DFT results

Compound; System; Method; Remark; C_Q (e²qQ/h) of ⁷¹Ga [MHz]
amorphous InGaZnO4 of low density (5.53 g/cm³); "Ga atom (bonded to 5 O; 3.40 Å from the defect) at an O vacancy holding one H (charge +1; as H on metal; the missing O was bonded to 1 Ga and 2 Zn; nearest metals Zn at 2.1 Å, Ga at 2.2 Å, Zn at 2.5 Å, Zn at 3.3 Å and Ga at 3.8 Å)"; LAK on r²SCAN geometries; "such values missed their lab check; a learned potential made the glass; includes a lasting rearrangement of the glass"; 12.4